Task: estimate the r2SCAN result for the V_O⁰ defect (site 3 of 10) in ordered Ta1.5Nb0.5O5 in Pm, monoclinic (28-atom supercell, elemental reference states) (remark: doubtful: it includes the strain energy of another functional's geometry).
Answer: defect formation energy 6.2 eV